TaSnS$_{4}$ [P2/m], sheet, 2 monolayers by PBE+D3(BJ) -> mean nearest-neighbour distance 2.484 angstrom, thickness between the outermost atoms 8.589 angstrom, avg. interlayer spacing 5.674 angstrom
CdSnS$_{3}$ [R3m], sheet, 1L nanosheet by PBE+D3(BJ) -> mean nearest-neighbour distance 2.554 angstrom, thickness between the outermost atoms 6.197 angstrom, length of lattice vector a 3.820 angstrom
ZnCdSe2 [R3m], (11-20) surface, 6.2 Å film by PBEsol -> mean nearest-neighbour distance 2.451 angstrom, slab thickness d between the centres of the outermost atoms 4.645 angstrom, shortest nearest-neighbor distance 2.381 angstrom
NbNO [I4$_{1}$md], (110) surface, 5.6 Å thick by PBE -> mean nearest-neighbour distance 1.886 angstrom, slab thickness d between the centres of the outermost atoms 4.813 angstrom, shortest nearest-neighbor distance 1.847 angstrom
rock-salt LaP [Fm$\bar{3}$m], (001) surface, 18.1 Å thick by PBE -> mean nearest-neighbour distance 2.975 angstrom, slab thickness d between the centres of the outermost atoms 15.02 angstrom, shortest nearest-neighbor distance 2.927 angstrom
LaNiZn [P$\bar{6}$2m], (10$\bar{1}$0) surface, 12.3 Å thick by PBEsol -> mean nearest-neighbour distance 2.655 angstrom, slab thickness d between the centres of the outermost atoms 11.00 angstrom, shortest nearest-neighbor distance 2.496 angstrom
Li$_{2}$Mg [Cmcm], (100) surface, 4.9 Å thick by PBE -> mean nearest-neighbour distance 3.007 angstrom, slab thickness d between the centres of the outermost atoms 3.459 angstrom, shortest nearest-neighbor distance 3.007 angstrom
InGaAl3As5 (100) [Imm2, No. 44], 6.1 Å slab by PBEsol -> mean nearest-neighbour distance 2.475 angstrom, slab thickness d between the centres of the outermost atoms 4.738 angstrom, shortest nearest-neighbor distance 2.442 angstrom
Ga$_{4}$GeS$_{8}$ [C2/m], (110) surface, 3.5 Å thick by PBE (remark: doubtful: the cells may differ in a second way, such as a distortion that only some of them made, so their differences needn't come from the stated change) -> mean nearest-neighbour distance 2.260 angstrom, slab thickness d between the centres of the outermost atoms 2.849 angstrom, shortest nearest-neighbor distance 2.220 angstrom
Pd$_{2}$BC$_{2}$ [I4/mmm], (110) surface, 8.2 Å thick by PBE -> mean nearest-neighbour distance 1.714 angstrom, slab thickness d between the centres of the outermost atoms 6.230 angstrom, shortest nearest-neighbor distance 1.470 angstrom
LiAg, (10-10) film, thickness ≈ 8 Å, Au substituted for the outermost Li by PBE -> mean nearest-neighbour distance 2.693 angstrom, thickness between the outermost atoms 6.602 angstrom, d$_{NN}$ between a substituted site and the rest of the film 2.635 angstrom
zinc-blende GaP, (110) surface, 15.6 Å thick by PBE -> mean nearest-neighbour distance 2.368 angstrom, slab thickness d between the centres of the outermost atoms 14.04 angstrom, shortest nearest-neighbor distance 2.343 angstrom
B2 MgSc, (110) surface, 12.6 Å thick by PBEsol -> mean nearest-neighbour distance 3.046 angstrom, slab thickness d between the centres of the outermost atoms 10.39 angstrom, shortest nearest-neighbor distance 2.991 angstrom
NbS [P$\bar{6}$m2], (11$\bar{2}$0) surface, 8.2 Å thick by r²SCAN -> mean nearest-neighbour distance 2.486 angstrom, slab thickness d between the centres of the outermost atoms 6.995 angstrom, shortest nearest-neighbor distance 2.442 angstrom
KCl, (001) film, about 12 Å thick, with Tl for the outermost K by PBEsol -> mean nearest-neighbour distance 3.042 angstrom, thickness between the outermost atoms 9.373 angstrom, d$_{NN}$ between a substituted site and the rest of the film 3.086 angstrom
CuPt-ordered In$_{0.5}$Ga$_{0.5}$As, (11$\bar{2}$0) surface, 12.5 Å thick by r²SCAN -> mean nearest-neighbour distance 2.490 angstrom, slab thickness d between the centres of the outermost atoms 11.25 angstrom, shortest nearest-neighbor distance 2.429 angstrom